Computed values

When a Hf vacancy in hafnon (HfO4Si) (overall spin moment 2 μB when the defect charge is +2, 1 μB when it is +1, metastable arrangement when it is +1) is calculated with HISS (remark: such values missed their lab check), the 0 K emission peak width (FWHM) for capture of a CBM electron by the +2 charge state is 0.65 eV.
We ran r2SCAN on F-doped β-Ga2O3 (C2/m, 5.56% of O sites substituted, 3.2×10²¹ cm⁻³) (uncharged dopants in a regular array, each next to 3 gallium atoms (1 in tetrahedral positions), r2SCAN lattice as before doping, mirror-only site symmetry, SOC ignored) (remark: not checked against measurements; another form is close in energy, and other methods may prefer it) and found that its Fermi velocity relative to that of the undoped band, corrected for supercell zone folding is 0.99, its band-unfolding weight on the Fermi surface is 94 %, its F-derived fraction of the band at the Fermi level EF is 3.2 % and its contribution of the replaced host atom to the band at the Fermi surface before doping is 3.3 %.
When a W-on-Hf substitution in m-HfO2 (overall spin moment 2 μB when the defect charge is -2, 1 μB when it is -3, metastable arrangement when it is -2) is calculated with HSE06 (remark: one charge is never the lowest (negative U); the same atoms are lower as another defect; one vibration describes it poorly; from an extrapolated curve; such values missed their lab check), the HR factor, q = -3, starting at the q = -2 geometry is 81.
When the gas-phase dissociative electron attachment e⁻ + Ir(CO)(CNMe) → Ir(CNMe)⁻ + CO (CNMe: methyl isocyanide) is calculated with CCSD(T)//ωB97X-D3(BJ) (remark: not checked against measurements; includes a large, rough spin-orbit shift), the thermochemical threshold at 0 K is 1.09 eV.
When a Ga atom (bonded to 4 O; 2.71 Å from the defect) at an O vacancy holding two H (charge 0; as two H on metals; the missing O was bonded to 1 In, 1 Ga and 2 Zn; nearest metals Zn at 1.7 Å, Ga at 1.9 Å, Zn at 2.3 Å, In at 2.4 Å and Zn at 3.5 Å) in amorphous In-Ga-Zn oxide (In:Ga:Zn = 1:3:2) is calculated with HSE06 on r2SCAN geometries (remark: such values missed their lab check; a learned potential made the glass), the ⁷¹Ga NMR quadrupolar coupling parameter C_Q is -21.2 MHz.
When the reaction MoCl5 → MoCl4* + Cl* at a full inhibitor layer of dichlorodimethylsilane (bound by SiMe2Cl2 → SiC2H6* + 2 Cl*; 2.0 per nm²) on bare W(110) (1.48 nm² cell) is calculated with r2SCAN+rVV10 (remark: an unconfirmed saddle; the inhibitors move aside, over an unknown barrier), the dTS(Mo–Cl), reacting atoms is 2.72 Å, the dTS(Mo–W), reacting atoms is 2.80 Å and the dTS(Cl–W), reacting atoms is 2.46 Å.
We ran r2SCAN+rVV10 on HfCp2Cl2 adsorbed on amorphous Al2O3 with 7.2 OH per nm² (coverage 0.90 per nm², intact) (remark: not checked against measurements; one small patch, and a learned potential made the glass; the surface is metastable, as it has a lower form) and found that its adsorption energy, negative when adsorption is favourable is -1.40 eV.
When a surface Si atom (bonded to 3 Si, and to O of the adsorbate; 0.5 Å below the adsorbate-free surface's top heavy atom) beside intact adsorbed iPrOH on bare Si(100) in the p(2×2) buckled-dimer reconstruction (adsorbed at a surface density of 0.85 × 10¹⁴ per cm²) is calculated with r2SCAN on r2SCAN+rVV10 geometries, the initial-state Bader charge of Si (no core hole) is 0.30 e and the Si Bader charge (core-hole state, incl. hole charge) is -0.53 e.